Calculated properties

Calculations on a neutral titanium-on-strontium antisite (Ti$_{Sr}$) in strontium zirconium titanium oxide Sr$_2$ZrTiO$_6$ (C2/m, monoclinic) (30-atom cell) with HSE06 yield a calculated widest gap near the Fermi level of 2.041 eV, a calculated gap between filled and empty levels of 1.049 eV, a net spin moment of the cell of 2 μB and a largest spin moment on one atom of 0.797 μB.
With HSE06, we obtain for the (11-20) facet of yttrium carbide Y$_3$C$_2$ (P-3m1, trigonal) (3.6 Å film) a work function of 2.0 eV.
With PBEsol+U, we obtain for the (11-20) facet of palladium nickel fluoride PdNiF$_6$ (R-3, rhombohedral) (4.9 Å film) an electron affinity of 7.1 eV.
With r2SCAN, we obtain for a neutral scandium-site vacancy (V$_{Sc}$) (8-fold site) in Sc$_4$Pd$_2$AgIn intermetallic (R-3m, rhombohedral) (32-atom cell) a density of states within about 0.4 eV of the Fermi level of 0.671 states/eV per atom.
Calculations on the (11-20) surface of Nb4B2SnGe (P-6m2) (6.5 Å film) with HSE06 (remark: doubtful: it includes the strain energy of another functional's geometry) yield a surface energy of 2.6 J/m².
Calculations on the (101) facet of niobium telluride Nb$_5$Te$_4$ (I4/m, tetragonal) (3.4 Å film) with SOGGA yield a density of states within about 0.2 eV of the Fermi level of 0.590 states/eV per atom.
With r2SCAN, we obtain for the (001) facet of tantalum titanium carbide Ta$_2$Ti$_3$C$_5$ (Immm, orthorhombic) (7.7 Å film) a mean distance to the nearest neighbour of 2.109 Å, a distance between the film's outermost nuclei of 6.162 Å and a shortest distance between two atoms of 2.047 Å.
With SevenNet-l3i5 (machine-learned potential), we obtain for CaNiAl intermetallic (Pbcm, orthorhombic) a shear modulus (Hill average) of 30.33 GPa, a Young's modulus (Hill average) of 78.98 GPa, a Poisson's ratio (Hill average) of 0.302, a longitudinal speed of sound in a polycrystal of 5.440 km/s, a transverse speed of sound in a polycrystal of 2.897 km/s and an elastic Debye temperature of 359.5 K.